{"compound": "AlN(11-20) clean surface", "system": "reaction In (adatom) + Al (top layer) → In (top layer) + Al (adatom) (an adatom's exchange into the top layer), 1.07 nm² cell", "method": "transition-state theory on r2SCAN+rVV10", "remark": "not checked against measurements", "log10 of the rate constant in s⁻¹ from an intermediate at 1100 °C": 0.7, "log10 of the rate constant in s⁻¹ from an intermediate at 1350 °C": 2.6, "log10 of the rate constant in s⁻¹ from an intermediate at 1600 °C": 4.0}
{"compound": "F-terminated α-Al2O3(0001) (10.2 F/nm²)", "system": "reaction Al* + 3 F* + HBr(g) → Al vacancy + AlF2Br(g) + HF(g) at a top Al atom (originally bonded to 3 F and 3 O), in a rebuilt form of the surface, 1.37 nm² cell", "method": "rev-vdW-DF2//r2SCAN+rVV10", "remark": "r2SCAN+rVV10 missed its lab check on which materials etch; the starting site has a lower form; the surface has many rebuilt forms, and lower ones may exist", "overall reaction energy, normalized per atom removed [eV]": 4.27}
{"compound": "initially unpassivated copper (111) surface with oxygen adsorbed to an areal density of 27.3 atoms/nm²", "system": "0.66 nm² cell", "method": "r2SCAN+rVV10", "remark": "a rebuilt layer, which a real surface needn't reach", "mean QTAIM charge of added oxygen bonded to 4 neighbouring Cu, with at least one such neighbour more than 0.6 Å above it [e]": -1.12, "mean O–Cu bond distance for added O coordinated to 4 Cu and lying more than 0.6 Å below at least one of them [Å]": 1.898}
{"compound": "Si3N4", "system": "primary N recoil, β-Si3N4 structure, off the threefold axes, bonded to 3 Si, 182-atom cell at 0 K, kicked about 3° off [-1010], 55° from pointing at a bonded neighbour, on a line that passes 0.5 Å from the N atom 4.1 Å ahead, one trajectory after a recoil of 17.2 eV", "method": "r2SCAN molecular dynamics", "kinetic energy of the primary knock-on atom at 26.73 fs [eV]": 2.45, "kinetic energy of the primary knock-on atom at 39.31 fs [eV]": 1.45, "kinetic energy of the primary knock-on atom at 60.37 fs [eV]": 0.21, "kinetic energy of the primary knock-on atom at 88.11 fs [eV]": 0.85, "kinetic energy of the primary knock-on atom at 130.75 fs [eV]": 0.20, "kinetic energy of the primary knock-on atom at 195.06 fs [eV]": 0.08}
{"compound": "Nb2AlC MAX phase", "space_group": "P63/mmc", "method": "r²SCAN", "remark": "not checked against measurements", "Al p-state weight in the summed PDOS at E_F [%]": 6, "Al d contribution to the projected density of states at the Fermi level [%]": 1, "Nb s contribution to the projected density of states at the Fermi level [%]": 1, "Nb p-state weight in the summed PDOS at E_F [%]": 1, "Nb d contribution to the projected density of states at the Fermi level [%]": 87, "C p-state weight in the summed PDOS at E_F [%]": 4}
{"compound": "C2H4 on Rh(211)", "system": "1.07 nm² cell", "method": "optB88-vdW//rev-vdW-DF2", "mean adsorption energy (per adsorbate, negative for favorable adsorption) at a surface density of 0.9 nm⁻² [eV]": -1.56, "mean adsorption energy (per adsorbate, negative for favorable adsorption) at a surface density of 1.9 nm⁻² [eV]": -1.57, "mean adsorption energy (per adsorbate, negative for favorable adsorption) at a surface density of 2.8 nm⁻² [eV]": -1.57, "mean adsorption energy (per adsorbate, negative for favorable adsorption) at a surface density of 3.7 nm⁻² [eV]": -1.43, "mean adsorption energy (per adsorbate, negative for favorable adsorption) at a surface density of 4.7 nm⁻² [eV]": -1.33, "mean adsorption energy (per adsorbate, negative for favorable adsorption) at a surface density of 5.6 nm⁻² [eV]": -1.25}
{"compound": "clean anatase TiO2(101) surface", "system": "ordered monolayer of the sulfonic acid C18H38O3S (R-SO3H → RSO3* + H*, R = octadecyl, H* on a surface anion), 3.45 molecules per nm², 2 per cell", "method": "rev-vdW-DF2", "remark": "this kind of calculation missed its lab check", "monolayer thickness (top atom of the uncoated surface to top atom of the molecules, excluding H) [Å]": 16.6}
{"compound": "fivefold site on the (01-12) surface of GaF3", "system": "reaction Ga* + 3 F* + 2 Hhfac(g) → Ga vacancy + GaF(hfac)2(g) + 2 HF(g) at a top Ga atom (originally bonded to 5 F), 2.01 nm² cell", "method": "ωB97M-V//r2SCAN+rVV10", "remark": "r2SCAN+rVV10 missed its lab check on which materials etch", "overall reaction energy, normalized per atom removed [eV]": 3.48}